First-principles data

DFT-PBEsol predicts that BaMn2O8Sr2 in R3m (remark: doubtful: the cell and its end members may not have kept one structure) has a ΔH_mix relative to Ba3Mn2O8 (R-3m) and Sr3Mn2O8 (R-3m) of 15.06 meV/atom.